Simulation summary

in-plane Cl diffusion along the coincidence interface between Rh(111) and Si-terminated 3C-SiC(111), surface cell ratio 4:3, misorientation 30°, ε1 = 0.7% and ε2 = 0.7% in SiC / PBEsol (remark: the same calculation in r2SCAN missed its lab check; an idealized interface; may depend on the cell's width) / activation energy in the easiest direction minus the bulk's -0.56 eV / activation energy in the easiest direction minus the bulk's, plus the segregation energy -1.48 eV
Si self-diffusion along the Σ19 (331)[1-10] symmetric tilt grain boundary in diamond-cubic Si, charge 0 / PBEsol (remark: not checked against measurements; not relaxed in its magnetic state; a filled level lies in the conduction band, so the defect's own charge may not be the cell's) / activation energy in the easiest direction minus the bulk's -1.23 eV